Q: What does r2SCAN+rVV10+SOC give for Fe interstitial inside the layer of free-standing monolayer 1T-SnS₂ (remark: the same atoms are lower as another defect; such values missed their lab check)?
A: The (+1/0) CTL above the VBM is 1.29 eV, the (+1/0) CTL below the CBM is 0.67 eV and the (+1/0) charge transition level relative to the vacuum level is -5.82 eV.

Q: What does rev-vdW-DF2 give for OH on Se's site in free-standing monolayer PdSe2 (pentagonal) (remark: such values missed their lab check)?
A: The (+1/0) CTL above the VBM is -0.10 eV, the (+1/0) CTL below the CBM is 1.49 eV, the (+1/0) charge transition level relative to the vacuum level is -5.70 eV, the (0/-1) CTL above the VBM is 0.86 eV, the (0/-1) CTL below the CBM is 0.53 eV and the (0/-1) charge transition level relative to the vacuum level is -4.74 eV.